{"formula": "sphalerite zinc telluride", "case": "hydrogen at an interstitial site, C2v-symmetric defect, net charge -1", "xc": "HSE06 at r²SCAN's lattice", "mean H–Zn distance over 2 neighbors of the defect H atom in a 64-site cell with one k-point [angstrom]": 1.744}